Calculated properties

At the r2SCAN+rVV10 level, butanethiol adsorbed on amorphous SiO2 with a surface F density of 4.1 nm⁻² (slab cell with a surface area of 1.45 nm²) (remark: one patch of a glass that a learned potential made; the slab has a lower form) shows a shortest hydrogen–fluorine distance, from the molecule to the surface of 2.35 Å and an adsorbate net charge from Bader analysis of 0.04 e.